Calculated properties

Formula & Space group & Theory & Result \\
\hline
cubic Mn$_3$AlC & Pm$\bar{3}$m & r2SCAN & mean Bader atomic volume of manganese 12.5 Å3; mean Bader atomic volume of aluminum 14.3 Å3; mean Bader atomic volume of carbon 10.2 Å3 \\
SrRuSi3 & I4mm & r2SCAN & V$_{zz}$(Sr) 2.24 ×10²¹ V/m²; η$_Q$(Sr) 0.00; absolute value of eQV_zz/h at the strontium nucleus 16.5 MHz; highest Sr NQR frequency 2.75 MHz; V$_{zz}$(Ru) -1.76 ×10²¹ V/m²; η$_Q$(Ru) 0.00 \\
orthorhombic RbKMgH$_4$ & Cmcm & r2SCAN & nearest-neighbour bond length d(Mg–H) 1.97 angstrom; nearest-neighbour bond length d(K–H) 2.81 angstrom; nearest-neighbour bond length d(Rb–H) 2.89 angstrom \\
orthorhombic C$_2$H$_5$N$_3$O$_4$S$_2$ & P2$_1$2$_1$2$_1$ & r²SCAN+rVV10 & Bader partial charge averaged over C sites 0.81 e; Bader partial charge averaged over H sites 0.49 e; Bader partial charge averaged over O sites -1.39 e; Bader partial charge averaged over N sites -0.98 e; Bader partial charge averaged over S sites 2.23 e \\
monoclinic C$_{16}$H$_{14}$Cl$_2$CuN$_4$S$_2$ & P2$_1$/c & r²SCAN+rVV10 & mean Bader atomic volume of copper 12.6 Å3; mean Bader atomic volume of carbon 10.0 Å3; mean Bader atomic volume of nitrogen 13.9 Å3; mean Bader atomic volume of hydrogen 6.1 Å3; mean Bader atomic volume of sulfur 25.5 Å3; mean Bader atomic volume of chlorine 32.9 Å3 \\
GaAl14Si & Amm2 & r2SCAN & formation energy per atom 0.07 eV per atom \\
trigonal CsCe$_2$Br$_6$ & P$\bar{3}$1m & HSE06 & calculated energy gap 0.71 eV \\
trigonal Fe$_3$Al$_2$Si & P$\bar{3}$m1 & r2SCAN & plasma frequency ω$_p$ 3.61 eV; rms band velocity at the Fermi level 3.61 ×10⁵ m/s; ρ·λ 15.3 ×10⁻¹⁶ Ω m²; min. plasma freq. 3.53 eV; maximum plasma frequency 3.77 eV; ρ$_{0λ}$ along the best axis 14.1 ×10⁻¹⁶ Ω m² \\
Y3MgRh2 & Ibam & r2SCAN & plasma frequency ω$_p$ 2.66 eV; rms band velocity at the Fermi level 3.90 ×10⁵ m/s; ρ·λ 28.5 ×10⁻¹⁶ Ω m²; min. plasma freq. 2.33 eV; maximum plasma frequency 3.12 eV; ρ$_{0λ}$ along the best axis 21.5 ×10⁻¹⁶ Ω m² \\
orthorhombic BaAu$_2$SnS$_4$ & C222$_1$ & r²SCAN+rVV10 shifted to the HSE06 gap & refractive index in the long-wavelength limit 2.65; ε$_∞$ 7.00; index of refraction at 589 nm 2.97; double refraction at long wavelengths 0.257; Δn(589 nm) 0.324; absorption threshold for vertical transitions at α = 1 μm⁻¹ 1.87 eV \\
tetragonal Sr$_2$RhInN & P4/mmm & r2SCAN & 4d-projected local density of states at the Fermi level per eV per strontium atom 0.38; 4d-projected local density of states at the Fermi level per eV per rhodium atom 0.75; 5s-projected local density of states at the Fermi level per eV per indium atom 0.081; 5p-projected local density of states at the Fermi level per eV per indium atom 1.06; 2p-projected local density of states at the Fermi level per eV per nitrogen atom 0.37 \\
orthorhombic Pt$_3$In$_2$Ge & Cmcm & r2SCAN & nearest-neighbour bond length d(Pt–Ge) 2.53 angstrom; nearest-neighbour bond length d(Pt–In) 2.78 angstrom \\